{"compound": "Zr4TaS10", "space_group": "C2/m", "method": "SCAN+rVV10", "remark": "doubtful: it includes the strain energy of another functional's geometry", "E_f [eV/atom]": -1.69}
{"compound": "MgHf2O5 (magnesium hafnium oxide)", "space_group": "Cmc21", "system": "neutral Hf on the Mg site (HfMg), cell size N_atoms = 32", "method": "HSE06", "theoretical width of the largest electronic gap close to EF [eV]": 4.450, "theoretical HOMO-LUMO gap [eV]": 1.496}